Simulation summary

Crystal; Case; Functional; Remark; Quadrupole coupling C_Q of ⁶⁷Zn [MHz]; Field-gradient asymmetry η
amorphous form of InGaZnO4; Zn atom (bonded to 4 O at 1.96 to 2.06 Å), quenched sample no. 6, free of defects; r²SCAN; "such values missed their lab check; a learned potential made the glass"; -14.6; 0.42